First-principles data

* SiH3 adsorbed on Si-terminated tetragonal MoSi2(112), A = 1.24 nm²: optB88-vdW//rev-vdW-DF2 (remark: not checked against measurements) average formation energy per adsorbed species at 7.3 per square nanometre, relative to SiH4 and H2 in the gas phase -0.41 eV, average formation energy per adsorbed species at 9.7 per square nanometre, relative to SiH4 and H2 in the gas phase -0.12 eV
* I-covered C54-TiSi2(111) surface with Si termination (atomic I adlayer), A = 1.36 nm²: rev-vdW-DF2 (remark: not checked against measurements) mean formation energy per adsorbate at 0.7 per nm², against I2(g) -1.34 eV, mean formation energy per adsorbate at 2.2 per nm², against I2(g) -1.34 eV, mean formation energy per adsorbate at 3.7 per nm², against I2(g) -1.35 eV, mean formation energy per adsorbate at 4.4 per nm², against I2(g) -1.35 eV, mean formation energy per adsorbate at 5.1 per nm², against I2(g) -1.27 eV, mean formation energy per adsorbate at 5.9 per nm², against I2(g) -1.23 eV
* EtCp/Ir(211), A = 1.82 nm²: optB88-vdW//rev-vdW-DF2 (remark: not checked against measurements; a forced packing, past saturation) average formation energy per adsorbed species at 3.8 per square nanometre, relative to CH4 and H2 in the gas phase 5.62 eV, average formation energy per adsorbed species at 4.4 per square nanometre, relative to CH4 and H2 in the gas phase 5.93 eV
* Si/Mo(110) adlayer system with atomic Si, A = 1.12 nm²: optB88-vdW//rev-vdW-DF2 average formation energy per adsorbed species at 16.9 per square nanometre, relative to SiH4 and H2 in the gas phase -0.63 eV
* C/Ru(10-15) adlayer system with atomic C, A = 1.35 nm²: optB88-vdW//rev-vdW-DF2 (remark: the surface itself rearranges; may be far too high, as forms that rebuild the surface were set aside) average formation energy per adsorbed species at 14.0 per square nanometre, relative to CH4 and H2 in the gas phase 2.01 eV
* CH3O-covered Ru/Si-terminated RuSi(110) in the CsCl structure, A = 0.97 nm²: rev-vdW-DF2 (remark: not checked against measurements) average formation energy ΔE_form per adsorbed species at 1.0 adsorbates/nm², with gaseous CH4, H2O and H2 as references 0.63 eV, average formation energy ΔE_form per adsorbed species at 2.1 adsorbates/nm², with gaseous CH4, H2O and H2 as references 0.60 eV, average formation energy ΔE_form per adsorbed species at 4.1 adsorbates/nm², with gaseous CH4, H2O and H2 as references 0.62 eV, average formation energy ΔE_form per adsorbed species at 5.1 adsorbates/nm², with gaseous CH4, H2O and H2 as references 0.64 eV, average formation energy ΔE_form per adsorbed species at 6.2 adsorbates/nm², with gaseous CH4, H2O and H2 as references 0.63 eV, average formation energy ΔE_form per adsorbed species at 8.2 adsorbates/nm², with gaseous CH4, H2O and H2 as references 0.69 eV
* Al/Rh(111) adlayer system with atomic Al, A = 1.01 nm²: rev-vdW-DF2 (remark: not checked against measurements; lies above a mixture of thinner and denser layers in rev-vdW-DF2) average formation energy per adsorbate at a coverage of 4.0 nm⁻², relative to bulk Al -1.18 eV, average formation energy per adsorbate at a coverage of 6.0 nm⁻², relative to bulk Al -1.23 eV
* an adlayer of SiH on Si-terminated TiSi(210) (axes b < c < a), 0.97 nm² cell: r²SCAN+rVV10//rev-vdW-DF2 (remark: not checked against measurements) average formation energy per adsorbed species at 1.0 per square nanometre, relative to SiH4 and H2 in the gas phase -0.03 eV, average formation energy per adsorbed species at 4.1 per square nanometre, relative to SiH4 and H2 in the gas phase -0.43 eV, average formation energy per adsorbed species at 6.2 per square nanometre, relative to SiH4 and H2 in the gas phase -0.42 eV, average formation energy per adsorbed species at 8.2 per square nanometre, relative to SiH4 and H2 in the gas phase -0.41 eV, average formation energy per adsorbed species at 10.3 per square nanometre, relative to SiH4 and H2 in the gas phase -0.39 eV, average formation energy per adsorbed species at 12.3 per square nanometre, relative to SiH4 and H2 in the gas phase -0.34 eV
* CH3C(ads) on CoSi2(110), mixed Co–Si termination, A = 1.21 nm²: rev-vdW-DF2 (remark: not checked against measurements; the surface itself rearranges; lies above a mixture of thinner and denser layers in rev-vdW-DF2) average formation energy per adsorbed species at 9.1 per square nanometre, relative to CH4 and H2 in the gas phase 2.12 eV
* SiF(ads) on NiSi(111), mixed Ni–Si termination, A = 1.16 nm²: r²SCAN+rVV10//rev-vdW-DF2 (remark: not checked against measurements; lies above a mixture of thinner and denser layers in rev-vdW-DF2) average formation energy ΔE_form per adsorbed species at 5.2 adsorbates/nm², with gaseous HF, SiH4 and H2 as references -1.69 eV
* adlayer of WCp on Si-terminated tetragonal WSi2(112), A = 1.66 nm²: optB88-vdW//rev-vdW-DF2 (remark: not checked against measurements; a forced packing, past saturation) E_form per adsorbate (mean, 4.8 nm⁻², reference states W(s), CH4(g), H2(g)) 5.11 eV
* nitrogen adatom layer on the HfN(100) surface exposing both hafnium and nitrogen, A = 1.03 nm²: rev-vdW-DF2 (remark: not checked against measurements; the surface itself rearranges; the program warned about an electronic state; may be far too high, as forms that rebuild the surface were set aside) mean formation energy per adsorbate at 5.8 per nm², against N2(g) 0.45 eV, mean formation energy per adsorbate at 7.8 per nm², against N2(g) 0.48 eV, mean formation energy per adsorbate at 9.7 per nm², against N2(g) 0.50 eV
* adlayer of PtCp on Si-terminated PtSi(011) (axes b < a < c), A = 1.58 nm²: rev-vdW-DF2 (remark: not checked against measurements; lies above a mixture of thinner and denser layers in rev-vdW-DF2) E_form per adsorbate (mean, 1.3 nm⁻², reference states Pt(s), CH4(g), H2(g)) 5.18 eV
* adsorbed N(CH3)2 layer on Sc/Si-terminated ScSi(010) (lattice constants c < a < b), A = 1.16 nm²: optB88-vdW//rev-vdW-DF2 (remark: not checked against measurements) average formation energy ΔE_form per adsorbed species at 0.9 adsorbates/nm², with gaseous CH4, NH3 and H2 as references 0.58 eV, average formation energy ΔE_form per adsorbed species at 1.7 adsorbates/nm², with gaseous CH4, NH3 and H2 as references 0.56 eV, average formation energy ΔE_form per adsorbed species at 2.6 adsorbates/nm², with gaseous CH4, NH3 and H2 as references 0.56 eV, average formation energy ΔE_form per adsorbed species at 3.4 adsorbates/nm², with gaseous CH4, NH3 and H2 as references 0.54 eV, average formation energy ΔE_form per adsorbed species at 5.2 adsorbates/nm², with gaseous CH4, NH3 and H2 as references 0.65 eV